Computed values

r2SCAN gives ordered Hf0.5Zr0.5O2 (space group P21/c, No. 14) a density of 7.27 g/cm^3, a decomposition energy (negative if stable) of 52 meV per atom and an energy of cohesion of 7.62 eV atom⁻¹.